Computed values

Compound; Case; Method; Bond length r(O-H) at the H bearing the most positive charge [Å]; Zero-point energy [kJ/mol]; Coordination number of Te
aqueous [TeO(C2HO4)2(OH)3]⁻; "octahedral, singlet, ligand bound by 2 carboxyl O, protonated at carboxyl O ×2; ligand, in any protonation state: oxalate"; B3LYP-D4/C-PCM with no outer waters; 0.978; 313.8; 6